Calculated properties

| Crystal | Space group | System | Functional | Remark | Result |
|---|---|---|---|---|---|
| Li4TaBiV2O12 | R3 | +2.4% biaxial strain in the (0001) plane, other dimensions held | r2SCANh | doubtful: it includes the strain energy of another functional's geometry | energy relative to the unstrained structure 11.11 meV per atom |
| ordered Ga₀.₅Al₀.₅N | P4/mmm | - | PBEsol | without LO-TO splitting | ω_max(Γ) 641 1/cm |